DFT results

formula & symmetry & case & functional & remark & result \\
\hline
BiCd$_2$O$_6$Y & R3 & neutral cadmium monovacancy (site 2 of 2), 30-atom cell, μ$_i$ = μ$_i$(pure element) & vdW-DF2 & doubtful: it includes the strain energy of another functional's geometry & formation energy 5.15 eV \\
In$_2$Mg$_2$SrZn$_2$ & R-3m & (11-20) face, film 9.2 angstroms in thickness & r2SCAN+D3(BJ)+SOC & doubtful: it includes the strain energy of another functional's geometry & surface energy 0.91 J/m² \\
V$_7$W$_6$ & R-3m & - & PET-OMat-S (machine-learned potential) & - & bulk modulus 232 GPa \\
Co$_2$MoPt & - & slab cut parallel to the (100) plane, approximately 7 Å thick, with Ir on the outermost Co sites & DFT (LDA) & - & work function 5.20 eV \\
Hf$_2$NbPd$_9$ & P4/mmm & neutral niobium-on-palladium antisite defect (site 2 of 4), 24 atoms/cell & DFT-r2SCAN & - & density of states within about 0.4 eV of the Fermi level 0.573 states/eV per atom \\
θ-TaN & P-6m2 & Ni substituting for Ta, 1 in 18 & PBEsol+DMFT & - & largest lasting moment of a d shell in the paramagnet 0.028 μB; largest instantaneous moment of a d shell 0.668 μB \\
Pd6Ag5Bi & Cmmm & (010) surface, 6.2 Å film & optB88-vdW & - & work function 5.06 eV \\
K3OI & Pm-3m & S substituting for I, 1 in 7 & DFT-r2SCAN & - & net spin moment of the cell 1 μB; largest spin moment on one atom 0.137 μB \\
Sn7GeTe8 & Cm & - & DFT (LDA) & doubtful: it includes the strain energy of another functional's geometry & energy of mixing from SnTe and GeTe in the Pnma structure 11.51 meV/atom \\
TiNb7 & I4/mmm & (100) surface, 9.2 Å film & HSEsol & doubtful: it includes the strain energy of another functional's geometry & surface energy 2.34 J/m² \\
In$_2$O$_5$Zn$_2$ & R3m & (11-20) face, film 5.2 angstroms in thickness & HSEsol+SOC & - & electron affinity 4.13 eV \\
Fe$_3$MnNi & R3m & (11-20) face, film 4.8 angstroms in thickness & PET-OMat-S (machine-learned potential) & - & surface energy 2.52 J/m² \\
Ni$_3$Pt$_2$ & I4/mmm & - & DFT-r2SCAN & - & density of states within about 0.4 eV of the Fermi level 1.124 states/eV per atom; spin polarisation near the Fermi level -61.72 %; largest spin moment on one atom 0.856 μB \\
CHf$_3$N$_3$V & Amm2 & neutral nitrogen monovacancy (next to 4 Hf and 2 V), 32 atoms/cell & r2SCAN+rVV10 & - & density of states within about 0.4 eV of the Fermi level 0.267 states/eV per atom; spin polarisation near the Fermi level 10.40 %; net spin moment of the cell 6.176 μB; largest spin moment on one atom 1.544 μB \\
Ca$_2$Zn$_3$ & Immm & - & optB88-vdW & - & density of states within about 0.4 eV of the Fermi level 0.599 states/eV per atom \\
Rb2TcCl2I4 & C2/m & (110) surface, 6.1 Å film & DFT-HSE06 & doubtful: the run may have ended in a false, metastable or unconverged electronic or spin state & work function 5.69 eV \\
Co3Sn7 & Im-3m & Ga substituting for Sn (7-fold site), 1 in 28 & DFT-PBEsol & doubtful & substitution energy -0.36 eV \\
AlPbY$_4$Zn$_4$ & P4/m & - & DFT-PBEsol & doubtful & density of states within about 0.4 eV of the Fermi level 0.681 states/eV per atom \\
C$_3$Fe$_3$HfRu$_6$Ti$_2$ & C2/m & - & vdW-DF2 & - & density of states within about 0.4 eV of the Fermi level 0.486 states/eV per atom \\
BiCa$_5$Si$_2$ & Fmmm & neutral silicon monovacancy, 32 atoms/cell & DFT-r2SCAN & - & density of states within about 0.4 eV of the Fermi level 0.386 states/eV per atom \\
V$_5$Si$_3$ (pentavanadium trisilicide) & P6$_3$/mcm & antimony substituting for silicon, on 1 of 12 sublattice sites & DFT (LDA) & doubtful: it includes the strain energy of another functional's geometry & substitution energy 1.69 eV \\
HSe$_2$Y & P2$_1$/m & - & HSE06+D3 & - & calculated smallest direct gap 2.911 eV \\
AtH$_4$N & P-43m & (110) face, film 9.2 angstroms in thickness & DFT-HSE06 & - & ionization potential 5.38 eV \\
Mo$_2$V$_9$ & C2/m & zirconium substituting for vanadium (site 3 of 5), Zr doping level: 11.1% & v2-sregTM & - & density of states within about 0.4 eV of the Fermi level 1.334 states/eV per atom \\